DFT results

r2SCAN, from the Fermi surface run on FeCo2 (P4/mmm) finished: average plasma frequency = 6.90 eV
r2SCAN, from the Fermi surface run on hexagonal Ni2SrGe (P63/mmc) finished: average plasma frequency = 5.23 eV